Simulation summary

According to r²SCAN, K3NpO2F5 (I41/amd) has a magnetisation of 0.061 T.
At the r²SCAN level, Y3Ni8Cu (R3m) shows a magnetisation of 0.060 T and a spin polarisation at Fermi level of -28 %.
According to r²SCAN, Mn2Au6Ga (P42/mnm) has a magnetisation of 0.68 T and a spin polarisation at Fermi level of -25 %.
At the r²SCAN level, La2Ni (C2/m) shows a magnetisation of 0.058 T and a spin polarisation at Fermi level of 1 %.